Calculated properties

[vdW-DF3-opt1] TiTaCo2Al4 [P4mm], substitutional zirconium on the tantalum site, site fraction 1/4: substitutional energy = -0.4 eV
[r2SCAN+SOC] SrPdGe3 [I4mm], substitutional gold on the palladium site, site fraction 1/5 (remark: doubtful: it includes the strain energy of another functional's geometry): substitutional energy = 0.6 eV